DFT results

Calculations on N-site Ge in β-Si3N4 (N site, CN = 3 (Si), d_avg = 1.73 Å, M = 1 μB (q = 0), 0 μB (q = -1), metastable at q = -1) with HISS (remark: one charge is never the lowest (negative U); such values missed their lab check) yield an emission linewidth at 0 K for electron capture by the 0 charge state of 0.61 eV and a spectral width of the emission at T = 0 K (h⁺ capture, initial q = -1) of 0.61 eV.
Calculations on O-site C in beta-Ga2O3 (#12) (O sublattice position coordinated by 3 Ga atoms, mean separation 1.87 Å, total spin magnetization 1 μB (charge state +1), 0 μB (charge state 0)) with HISS (remark: one charge is never the lowest (negative U); the host also self-traps holes; such values missed their lab check) yield a spectral width of the emission at T = 0 K (h⁺ capture, initial q = 0) of 0.56 eV.
Calculations on a H–Pd defect pair (H(i)–Pd(Si)) in Si (overall spin moment 0 μB when the defect charge is +1, 1 μB when it is 0) with HSE (remark: such values missed their lab check) yield a spectral width of the emission at T = 0 K (h⁺ capture, initial q = 0) of 0.11 eV.
Calculations on O-site As in monoclinic HfO2 (O site, CN = 3 (Hf), d_avg = 2.08 Å, M = 0 μB (q = +5), 1 μB (q = +4), metastable at q = +4) with DD-r2SCAN (remark: it has rearranged away from the named sites; one charge is never the lowest (negative U); the host also self-traps holes; such values missed their lab check) yield a spectral width of the emission at T = 0 K (h⁺ capture, initial q = +4) of 0.48 eV.
Calculations on As on Si's site next to a vacancy of C in 4H-SiC (P63mc) (on the hexagonal site of C and the hexagonal site of Si, net spin 0 μB at charge +1 and 1 μB at charge 0) with DD-r2SCAN (remark: such values missed their lab check) yield a spectral width of the emission at T = 0 K (h⁺ capture, initial q = 0) of 0.37 eV.
Calculations on Al-site Ru in AlN (aluminum nitride) (overall spin moment 0 μB when the defect charge is +1, 1 μB when it is 0) with DD-r2SCAN (remark: such values missed their lab check) yield an emission linewidth at 0 K for electron capture by the +1 charge state of 0.59 eV and a spectral width of the emission at T = 0 K (h⁺ capture, initial q = 0) of 0.57 eV.
With HISS, we obtain for a H–vacancy defect pair (H(i)–V(Zn)) in InGaZnO4 (indium gallium zinc oxide) (#10) (ordered cation arrangement, net magnetization 1 μB (q = 0), 0 μB (q = -1)) (remark: one charge is never the lowest (negative U); such values missed their lab check) an emission linewidth at 0 K for electron capture by the 0 charge state of 0.47 eV.
Calculations on F on N's site next to a vacancy of Ga in wurtzite GaN (P63mc) (net spin 1 μB at charge 0 and 0 μB at charge -1) with HISS (remark: such values missed their lab check) yield an emission linewidth at 0 K for electron capture by the 0 charge state of 0.46 eV and a spectral width of the emission at T = 0 K (h⁺ capture, initial q = -1) of 0.43 eV.
Calculations on O-site Se in α-Al2O3 (#167) (total magnetic moment 1 μB for q = +3 and 0 μB for q = +2, metastable configuration at q = +3) with HISS (remark: one charge is never the lowest (negative U); such values missed their lab check) yield an emission linewidth at 0 K for electron capture by the +3 charge state of 0.76 eV.
With DD-r2SCAN, we obtain for Si-site Os in alpha-quartz SiO2 (total magnetic moment 2 μB for q = 0 and 3 μB for q = -1, metastable configuration at q = 0) (remark: a lower electronic state was found; such values missed their lab check) an emission linewidth at 0 K for electron capture by the 0 charge state of 0.65 eV and a spectral width of the emission at T = 0 K (h⁺ capture, initial q = -1) of 0.64 eV.